crystal	case	method	remark	⁷¹Ga quadrupolar coupling constant C_Q [MHz]
amorphous InGaZnO4 (cooled at 3 K/ps)	Ga atom (bonded to 4 O at 1.84 to 1.90 Å), defect-free, quenched sample 5	LAK on r²SCAN geometries	such values missed their lab check; a learned potential made the glass	17.8